compound	space group	method	result
trigonal Ce₂PbAt₂	P3̄m1, trigonal	r²SCAN+rVV10	6p orbital population per Pb atom (occupied states) 3.1; DOS-weighted average of E − E_VBM over occupied Pb 6p states -0.71 eV; 6p orbital population per At atom (occupied states) 5.2; DOS-weighted average of E − E_VBM over occupied At 6p states -3.20 eV
triclinic C₁₇H₁₄ClN₃O₄S	P1̄, triclinic	r²SCAN+rVV10	2p orbital population per C atom (occupied states) 2.7; DOS-weighted average of E − E_VBM over occupied C 2p states -4.95 eV; 1s orbital population per H atom (occupied states) 0.7; DOS-weighted average of E − E_VBM over occupied H 1s states -5.49 eV; 2p orbital population per O atom (occupied states) 4.5; DOS-weighted average of E − E_VBM over occupied O 2p states -3.72 eV
monoclinic Li₇Ni₅O₁₂	C2, monoclinic	r²SCAN+U	3d orbital population per Ni atom (occupied states) 8.0; DOS-weighted average of E − E_VBM over occupied Ni 3d states -3.90 eV; 2p orbital population per O atom (occupied states) 5.1; DOS-weighted average of E − E_VBM over occupied O 2p states -3.37 eV
triclinic LiFe(AsO₄)(CO₃)	P1, triclinic	r²SCAN+U	4p orbital population per As atom (occupied states) 1.2; DOS-weighted average of E − E_VBM over occupied As 4p states -4.70 eV; 2p orbital population per O atom (occupied states) 4.9; DOS-weighted average of E − E_VBM over occupied O 2p states -2.83 eV